{"compound": "HfO₂(1̄11) (monoclinic, clean surface)", "system": "surface Hf atom (bonded to 6 O, and to O of the adsorbate; 0.9 Å below the adsorbate-free surface's top heavy atom; one of 3 alike) beside reacted dicobalt hexacarbonyl tert-butylacetylene (rearranged), surface coverage 0.76 nm⁻²", "method": "HSE06 ΔSCF on r2SCAN+rVV10 geometries", "remark": "its lab check passed, but had no case like this; other products may be lower; less sure, as electrons probably drifted into a level that the hole pulls down; less sure for a transition metal in a compound", "core-level Hf 4f7/2 binding-energy shift (relative to the substrate's own line) [eV]": 0.16}